tetragonal Au2PtMg3 (P4/mmm, no. 123) was studied in GGA-PBEsol, where its mean atomic volume equals 16.6 Å³/atom.
Within MS-B86bl, orthorhombic tridymite (SiO2) (C2221) is found to have an electron effective mass m* of 0.56 m₀. Measurements on SiO2 (amorphous) find an electron mass of 0.5 m_e (film, tunnelling effective mass, thermally grown thin oxide, Fowler-Nordheim tunnelling).
Within r²SCAN, trigonal B2Al2NP3 (P3m1, no. 156) ([11-20] axis strained uniaxially by -0.5%) is found to have a calculated VBM–CBM gap of 0.00 eV.
Within GGA-PBEsol, orthorhombic NbAlO4 (P21212, no. 18) (biaxially strained by +1% in the (100) plane) is found to have a calculated VBM–CBM gap of 2.25 eV.
Within SevenNet-l3i5 (machine-learned potential), hexagonal Co5Ca (P6/mmm, no. 191) is found to have a G_Hill of 37.64 GPa, an isotropic Young's modulus in the Voigt–Reuss–Hill (VRH) scheme of 102.2 GPa, an elastic stiffness coefficient c11 of 149.5 GPa, an elastic stiffness coefficient c12 of 98.31 GPa, an elastic stiffness coefficient c13 of 91.55 GPa and an elastic stiffness coefficient c33 of 238.5 GPa.
Within LDA, trigonal Cd6STe5 (P3m1, no. 156) is found to have a mean atomic volume of 31.0 Å³/atom.
V2Ga (Cmcm) was studied in GGA-PBEsol (remark: doubtful: two programs disagree under PBEsol), where its extinction coefficient k at 589 nm equals 3.740.
Within PBEsol+DMFT, Fe5Ga2Ge (I4/mmm) (on the lattice of Fe5Si2Ge) is found to have a calculated VBM–CBM gap of 0.00 eV.
Within GGA-PBEsol, monoclinic V2Zr2B3 (C2/m, no. 12) (+2% biaxial (010) strain at constant perpendicular cell length) is found to have a N(E) within ~0.2 eV of EF of 0.700 states/eV per atom, a strain energy per atom of 10.68 meV/atom and an avg. in-plane stress (+ = tension) of 6.206 GPa.
Within LDA, chalcopyrite ZnSiP2 (I-42d, no. 122) (biaxially strained by +1.6% in the (001) plane) is found to have a calculated VBM–CBM gap of 1.05 eV. In the lab, unstrained ZnSiP2 (I-42d) shows a band gap of 2.13 eV (77 K, pseudodirect or indirect, weak, E perpendicular to c, possibly defect-related, absorption).
Within r²SCAN+rVV10, monoclinic PtZrSe4 (P2/m, no. 10) (remark: doubtful: it includes the strain energy of another functional's geometry) is found to have an E_f of -0.91 eV atom⁻¹.
Within r²SCAN+D4, triclinic C14H12O8S4 (P-1, no. 2) ([001] axis strained uniaxially by +0.5%) is found to have a directionally averaged hole effective mass (harmonic mean) of 2.243 m₀.
Within SOGGA11, tetragonal Al6ScMg (P4/mmm, no. 123) is found to have an E_f of -0.21 eV atom⁻¹.
GaAl4As2Sb3 (I-4m2) (-0.5% biaxial strain in the (001) plane) was studied in AK13, where its electron effective mass m* equals 0.27 m₀.
Within LDA, UFe2Si2 (I4/mmm) (+2.25% biaxial strain in the (001) plane, other dimensions held) is found to have a N(E) within ~0.2 eV of EF of 0.888 states/eV per atom and a highest spin moment of any atom of 0.000 Bohr magnetons.
Within r²SCAN, Cs2CuCl3Br (I4mm) is found to have a N(E) within ~0.2 eV of EF of 0.508 states/eV per atom.
monoclinic NbFeSr2O6 (C2/m, no. 12) ([010] axis strained uniaxially by +2.4%) was studied in SevenNet-0 (machine-learned potential) (remark: not the ground state), where its mean atomic volume equals 13.1 Å³/atom.
Within r²SCAN, SnNi3S4 (P-43m) is found to have a mean atomic volume of 17.3 Å³/atom.
Within MACE-MPA-0 (machine-learned potential), hexagonal Ag3Sr (P63/mmc, no. 194) is found to have a bulk modulus B of 30 GPa.
Within rVV10, triclinic C14H6Mn2O6 (P-1, no. 2) (remark: doubtful) is found to have an electron effective mass m* of 6.24 m₀.
Within SCAN+rVV10, MgPb4S3Se2 (R3m) is found to have an E_f of -0.62 eV atom⁻¹.
Within r²SCAN, orthorhombic Sn4AuK3 (Pmmn, no. 59) is found to have a mean atomic volume of 36.5 Å³/atom.
tetragonal ZnV7 (I4/mmm, no. 139) was studied in PET-OMat-S (machine-learned potential), where its lowest zone-centre optic mode frequency (negative when imaginary) equals 120.0 cm-1.
CuAu-I ordered In0.5Ga0.5As was studied in r²SCAN, where its median photon energy hν for optical transitions equals 3.816 eV and its relative total energy (Cmmm phase taken as zero) equals -635.8 meV/atom.
Within vdW-DF-cx, monoclinic ordered Zr2Co2Al0.5Ga0.5 (C2/m, no. 12) is found to have a N(E) within ~0.2 eV of EF of 0.983 states/eV per atom.
cubic PbNiLuLi (F-43m, no. 216) was studied in EV93, where its directionally averaged hole effective mass (harmonic mean) equals 0.233 m₀.
Al2STe2 (Imm2) was studied in r²SCAN, where its E_f equals -0.76 eV atom⁻¹.
rhombohedral Bi2Li4Ba (R-3m, no. 166) was studied in HSEsol, where its calculated lowest direct bandgap equals 1.155 eV.
monoclinic BiSbP2Te6 (Cm, no. 8) (biaxially strained by -4.5% in the (100) plane) was studied in r²SCAN+D3(BJ), where its d_max from Te to its first coordination shell equals 3.106 angstrom and its perpendicular strain ε⊥ along the (100) normal equals 3.704 %.
Within HISS+SOC, tetragonal InAsS4 (I-4, no. 82) is found to have a bulk modulus B of 18 GPa.
tetragonal MnTl2F4 (I4/mmm, no. 139) was studied in r²SCAN, where its E_f equals -2.36 eV atom⁻¹.
Within PBEsol+DMFT, Co2HfZr2S8 (C2/m) is found to have a maximum dynamically screened moment of a d shell in the paramagnetic state of 0.450 Bohr magnetons, a largest instantaneous d-shell magnetic moment of 1.392 Bohr magnetons and a quasiparticle mass enhancement of 1.515.